When the barium copper tin antimonide Ba2Cu4SnSb3 (#115) is calculated with r²SCAN, the density of states N(E) averaged over approximately EF ± 0.4 eV is 0.324 states/eV per atom.

We ran r²SCAN on Cr4Ru intermetallic (#87) and found that its density of states N(E) averaged over approximately EF ± 0.4 eV is 1.030 states/eV per atom.